Q: What does RPBE//rev-vdW-DF2 give for CCHCHC(C)O(ads) → CCHCHCC(ads) + O(ads) on the Rh(211) surface?
A: The forward activation barrier from the adsorbed reactant is 1.49 eV.

Task: estimate the RPBE//rev-vdW-DF2 result for decomposition of adsorbed SiH$_2$OH to adsorbed SiH$_2$ and adsorbed OH on the Mo(111) surface.
Answer: forward activation barrier from the adsorbed reactant 0.50 eV

Q: What does r2SCAN+rVV10//rev-vdW-DF2 give for the reaction SiH(CH3)3* → Si(CH3)3* + H* on Ru(0001) (remark: the same calculation in rev-vdW-DF2 missed its lab check; it probably has a faster way to split; the saddle is mainly another motion than the bond's breaking)?
A: The forward activation barrier from the adsorbed reactant is 0.17 eV and the energy of the activated complex relative to the reactant in the gas phase is -0.41 eV.